{"compound": "Pm₃Sm₅N₈", "space_group": "R3̄m", "method": "r²SCAN shifted to the HSE06 gap", "refractive index perpendicular to the c axis at 589 nm": 2.73, "nc(589 nm)": 2.74}
{"compound": "CsNiMnCl₆", "space_group": "C2", "method": "r²SCAN+U+rVV10", "average spin moment per Ni atom including induced moments [μ_B]": 2, "average spin moment per Mn atom including induced moments [μ_B]": 4}
{"compound": "C7H9N3O", "space_group": "P21/c", "method": "r²SCAN+rVV10", "mh* along a [mₑ]": 3.0, "mh* along b [mₑ]": 3.5}
{"compound": "Y6GeTe3Se2", "space_group": "C2/m", "method": "r²SCAN+rVV10", "elastic modulus c44 [GPa]": 59.8, "elastic modulus c55 [GPa]": 59.9, "elastic modulus c66 [GPa]": 44.8, "elastic modulus c15 [GPa]": -23.5, "elastic modulus c25 [GPa]": 23.3, "elastic modulus c35 [GPa]": 0.1}
{"compound": "Rb₂ReO₄", "space_group": "C2/m", "method": "r²SCAN", "⟨V_Bader⟩(Rb) [Å³]": 26.1, "⟨V_Bader⟩(Re) [Å³]": 14.9, "⟨V_Bader⟩(O) [Å³]": 18.7}
{"compound": "C₁₈H₂₆N₆O₁₀", "space_group": "P1̄", "method": "HSE", "calculated lowest direct bandgap [eV]": 4.76, "bandgap calculated with spin–orbit coupling (SOC) [eV]": 4.73}
{"compound": "Mg₃Au₂", "space_group": "I4/mmm", "method": "r²SCAN", "formation energy per atom [eV per atom]": -0.5}
{"compound": "Ti6AlC4", "space_group": "Cmcm", "method": "r²SCAN", "average Bader charge of Ti [e]": 1.50, "average Bader charge of Al [e]": -1.24, "average Bader charge of C [e]": -1.94}
{"compound": "Ru₄O₃F₉", "space_group": "P1", "system": "99Ru Mössbauer spectrum", "method": "r²SCAN", "mean isomer shift δ with respect to metallic ruthenium [mm/s]": -0.51}
{"compound": "ScMg2Pd3", "space_group": "P4/mmm", "method": "r²SCAN", "incompressibility [GPa]": 106}
{"compound": "SrEuCl₂F₂", "space_group": "P4mm", "method": "r²SCAN", "magnetic polarization J [T]": 0.69}
{"compound": "Hf₃RuAl₃Ge₂", "space_group": "P6̄2m", "method": "r²SCAN", "average Bader charge of Hf [e]": 1.42, "average Bader charge of Ru [e]": -4.03, "average Bader charge of Al [e]": 1.53, "average Bader charge of Ge [e]": -2.41}
{"compound": "Sc2RuPtGa4", "space_group": "Amm2", "method": "r²SCAN", "real relative permittivity (n² − k²) at 633 nm": -1.5, "dielectric loss factor ε″ at 633 nm wavelength": 17}
{"compound": "Ni3Cu2Ga2", "space_group": "C2/m", "method": "r²SCAN", "incompressibility [GPa]": 167}
{"compound": "C₁₁H₈AgN₃O₃S", "space_group": "P1̄", "method": "r²SCAN+rVV10", "effective mass of electrons [mₑ]": 14.00}
{"compound": "Cs₇Fe₂O₈", "space_group": "P2₁/c", "method": "r²SCAN+U", "B/G": 2.39, "longitudinal sound velocity [km s⁻¹]": 2.91, "shear wave velocity [km s⁻¹]": 1.51, "average elastic wave velocity vm [km s⁻¹]": 1.69, "Debye temperature TD [K]": 176, "theoretical minimum κL [W/mK]": 0.40}